Calculated properties

ωB97M-V/SMD//B3LYP-D4 run on first intermediate in the aqueous cleavage of the Sn-O bond of Sn(OH)3-OGa(OH)2(H2O) (a cluster model of an oxide of In, Ga, Zn or Sn, such as IGZO or ITO) by H2O2 (keeping its O-O bond), 3 further explicit waters, etchant at 1 mol/L, a path on which the metal first binds the new group; at this point: with the bond whole and a new group other than water on the metal finished: Sn-O Wiberg bond order (bond to the leaving group) = 0.38, intrinsic atomic orbital charge on the leaving O = -0.83 e
r2SCAN run on monoclinic HfO₂ [P2₁/c], defect pair of strontium at the hafnium position and fluorine at the oxygen position, charge state -1, at the O site coordinated by 3 Hf at 2.04–2.14 Å (remark: such values missed their lab check, which had only other elements; the frozen core may make Hf's shifts 10 to 20% too large) finished: initial-state Hf 4f binding-energy shift from the perfect crystal (one atom 2.7 Å from the defect's centre) = 0.03 eV, initial-state Hf 4f binding-energy shift from the perfect crystal (one atom 3.1 Å from the defect's centre) = 0.08 eV, initial-state Hf 4f binding-energy shift from the perfect crystal (one atom 3.4 Å from the defect's centre) = -0.42 eV